Simulation summary

Q: What does transition-state theory on optB88-vdW//r²SCAN+rVV10 (no better than guessing on published processes) give for the initial uptake of bis(ethylcyclopentadienyl)ruthenium after the inhibitor 1,3-dimethylimidazol-2-ylidene (100 Pa; a layer with a one-molecule gap in each cell wherever it stays) on bare Ru(0001) versus methylated amorphous SiO2 (a model of SiOCH), with 2.8 Si-CH3 and 1.4 OH per nm² (precursor at 10 Pa) (remark: r2SCAN+rVV10 missed its lab check on sticking probabilities; first steps on ideal surfaces, not a film's selectivity; one patch of a glass that a learned potential made; the slab may have a lower form; this approach missed its lab check on selectivity; uptake on Ru(0001) is rough; uptake on SiOCH may be too high)?
A: The log10 of the uptake rate on Ru(0001) over that on SiOCH (250 °C) is 10.0 and the log10 of the uptake rate on Ru(0001) over that on SiOCH (350 °C) is 7.6.